{"formula": "clean RuO2(110)", "case": "ordered monolayer of the sulfonic acid C4H10O3S (R-SO3H → RSO3* + H*, R = butyl, H* on a surface anion)", "xc": "rev-vdW-DF2", "remark": "this kind of calculation missed its lab check; r2SCAN+rVV10's magnetism here may be an artefact; at one density or more, not every molecule is bonded to the surface; at one density or more, without spin, though the layer may be magnetic", "most stable coverage by energy per molecule (among 2.55, 3.4 and 5.1) [molecules/nm²]": 2.55}
{"formula": "bare (0001)-oriented titanium surface", "case": "ordered monolayer of the thiol C10H5F17S (R-SH → RS* + ½ H2, R = 1H,1H,2H,2H-perfluorodecyl)", "xc": "rev-vdW-DF2", "remark": "this kind of calculation missed its lab check; r2SCAN+rVV10's magnetism here may be an artefact; at one density or more, without spin, though the layer may be magnetic", "most stable coverage by energy per molecule (among 2.25, 2.69 and 3.37) [molecules/nm²]": 2.25}